DFT results

* BiSbSe3 (space group R3m): PBE+D3(BJ) volume 27 Å³ per atom